Calculated properties

CH2 adsorbed at the fluorinated (-111) face of monoclinic HfO2, 18.3 F per square nanometre (undissociated, 0.76 molecules/nm²) was studied in r2SCAN+rVV10 (remark: the surface is metastable, as it has a lower form; a bond of the surface opens), where its shortest bond from adsorbate C to surface Hf equals 2.27 Å, its shortest bond from adsorbate C to surface F equals 1.50 Å and its largest change in C-H bond length on adsorption equals 0.013 Å.

Within rev-vdW-DF2, CHC/HfN(100) with mixed Hf/N termination (remark: the program warned about an electronic state) is found to have a shortest bond from adsorbate C to surface Hf of 2.23 Å, a C-C bond length within the adsorbate of 1.29 Å and a C-H bond length within the adsorbate of 1.09 Å.